Computed values

Q: What does r2SCAN give for the HfTaC2 (100) surface (P4/nmm) (4.8 Å film)?
A: The DOS near E_F (about ±0.2 eV) is 0.381 states/eV per atom.

Q: What does PBEsol give for a substitutional Pt impurity at the Cu site in Mg2CuGaS4 (I-42m) (1 in 5)?
A: The total spin moment per cell is 1 μ_B and the maximum site-projected spin moment is 0.409 μ_B.

Task: estimate the EAM (force field) result for Co3CuAl (P2/m).
Answer: B_0 121 GPa

Task: estimate the PBEsol result for La3As2S (P-3m1).
Answer: frequency of the lowest Γ-point optical mode (negative values denote imaginary frequencies) 81.36 cm-1

Q: What does r2SCAN give for a substitutional Ag impurity at the Fe site (site 3 of 3) in MnFe2Pt2Ni (P4/mmm) (1 in 16) (remark: not the ground state)?
A: The lattice parameter a is 3.917 Å, the lattice parameter c is 10.62 Å, the average nearest-neighbor distance at the 12-coordinate dopant site is 2.766 Å and the relative change in volume per atom is 0.863 %.

Q: What does PBEsol give for a (010) film of TiV6Mo5 (about 13 Å thick ({110} on the underlying cubic axes), with W for the outermost V)?
A: The theoretical VBM–CBM gap is 0.00 eV.

Task: estimate the PET-MAD-S 1.6 (machine-learned potential) result for the BaIrIn2 (110) surface (Cmcm) (12.3 Å film).
Answer: surface energy σ 0.91 J/m2

Q: What does BEEF-vdW give for the (001) surface of LaPd4Sn6 (I-42m) (15.0 Å film)?
A: The workfunction is 4.42 eV.

Task: estimate the PET-MAD-S 1.6 (machine-learned potential) result for Pb4MgSeS4 (I4/m).
Answer: polycrystalline transverse sound velocity 1.799 km/s and Debye temperature from elastic wave velocities 202.7 K

Task: estimate the r2SCAN+SOC result for a substitutional S impurity at the As site in NaCl-type indium monoarsenide (1 in 16).
Answer: substitutional energy -1.41 eV

Task: estimate the HSE06 result for a substitutional Ba impurity at the Rb site in Cs3RbBr4 (I4/mmm) (1 in 5) (remark: doubtful).
Answer: substitutional energy 0.79 eV

Q: What does LDA give for the AlBN2 (010) surface (Pc) (5.6 Å film)?
A: The theoretical VBM–CBM gap is 2.61 eV.

Task: estimate the r2SCAN+rVV10 result for neutral antisite W on the Pd sublattice (site 4 of 5) in WMnPd14 (P4/mmm) (32-atom cell).
Answer: DOS near E_F (about ±0.4 eV) 0.819 states/eV per atom, spin polarization near E_F -0.71 %, total spin moment per cell 7.97 μ_B and maximum site-projected spin moment 4.107 μ_B

Q: What does AM05 give for KInP (C2/m)?
A: The theoretical largest eigenvalue gap in the neighborhood of the Fermi level is 0.651 eV and the theoretical E_gap (HOMO-LUMO) is 0.651 eV.

Q: What does r2SCAN give for a neutral missing Zr atom (site 2 of 4) in Zr4Mo4CN7 (Pm) (32-atom cell)?
A: The average outward displacement of the defect's nearest neighbors is 0.086 Å and the maximum host-atom displacement Δr_max is 0.292 Å.

Task: estimate the HSE03 result for a neutral In vacancy (next to 1 N) in In3NP2 (P3m1) (under +0.8% of biaxial strain in the (0001) plane ({111} on the underlying cubic axes), 24-atom cell) (remark: doubtful: the moment doesn't fit the electron count, so bands are partly filled on this k-mesh).
Answer: theoretical E_gap (HOMO-LUMO) 0.000 eV, total spin moment per cell 1.998 μ_B and maximum site-projected spin moment 0.644 μ_B

Q: What does EAM (force field) give for CoPd3Ni4 (I4/mmm)?
A: The c44 is 80.31 GPa, the Poisson's ratio ν_H in the Hill approximation is 0.348, the longitudinal wave velocity of the polycrystalline aggregate is 4.715 km/s, the polycrystalline transverse sound velocity is 2.275 km/s and the Debye temperature from elastic wave velocities is 326.8 K.

Task: estimate the r2SCAN result for Co4Ni (Immm).
Answer: DOS near E_F (about ±0.2 eV) 0.865 states/eV per atom, spin polarization near E_F -69.97 % and maximum site-projected spin moment 1.893 μ_B

Task: estimate the HSE06 result for Fe5Si (P4/mmm) (remark: doubtful: it includes the strain energy of another functional's geometry).
Answer: ΔH_f -0.06 eV atom⁻¹

Task: estimate the r2SCAN result for a substitutional Ni impurity at the Fe site in ε-Fe3Ge (16.7% Ni).
Answer: DOS near E_F (about ±0.4 eV) 0.542 states/eV per atom, spin polarization near E_F -21.89 %, total spin moment per cell 13.08 μ_B and maximum site-projected spin moment 2.739 μ_B

Task: estimate the HSE12s result for Pt3Sn4 (C2/m).
Answer: DOS near E_F (about ±0.2 eV) 0.256 states/eV per atom

Task: estimate the r2SCAN result for neutral antisite As on the Al sublattice (site 2 of 7) in Al7P4As3 (Cm) (42-atom cell, from the pure elements).
Answer: E_form 2.98 eV

Task: estimate the PBEsol result for Ag2ZnBr4 (P-42m).
Answer: ΔH_f -0.65 eV atom⁻¹

Task: estimate the r2SCAN result for a neutral Sc-on-Y antisite in Y2ScNiCu2Al3 (Amm2) (36-atom cell, from the pure elements).
Answer: E_form -0.01 eV

Q: What does r2SCAN give for FeCoPt4Ni2 (I4/mmm)?
A: The magnetic moment is 1.04 μB/atom.

Task: estimate the r2SCAN-L result for a substitutional Ru impurity at the Cu site in triclinic cupric tungstate (1 in 4) (remark: not the ground state).
Answer: DOS near E_F (about ±0.4 eV) 0.357 states/eV per atom, spin polarization near E_F -86.31 %, total spin moment per cell 3 μ_B and maximum site-projected spin moment 0.966 μ_B

Task: estimate the HSE06 result for the Cs2ThI6 (10-10) surface (P-3m1) (21.7 Å film).
Answer: theoretical VBM–CBM gap 4.13 eV

Q: What does SCAN+rVV10 give for Sn4Hg2Se2STe3 (Pm) (remark: doubtful: it includes the strain energy of another functional's geometry)?
A: The ΔH_f is -0.24 eV atom⁻¹.

Q: What does r2SCAN give for a substitutional Mg impurity at the Nb site in rhombohedral potassium metaniobate (R3m) (14.3% Mg)?
A: The total spin moment per cell is 2.999 μ_B and the maximum site-projected spin moment is 0.183 μ_B.

Task: estimate the r2SCAN+rVV10 result for a substitutional Bi impurity at the Te site in Sc2Se2Te (Immm) (1 in 9).
Answer: total spin moment per cell 1 μ_B and maximum site-projected spin moment 0.390 μ_B

Q: What does r2SCAN+SOC give for a neutral Zr-on-Ga antisite in Zr4CuGa (I422) (24-atom cell, from the pure elements) (remark: doubtful: it includes the strain energy of another functional's geometry)?
A: The E_form is 2.29 eV.

Task: estimate the DSH result for a substitutional S impurity at the O site (6-fold site) in Ba3SrTa2O9 (P-3m1) (1 in 27).
Answer: theoretical largest eigenvalue gap in the neighborhood of the Fermi level 5.636 eV and theoretical E_gap (HOMO-LUMO) 5.636 eV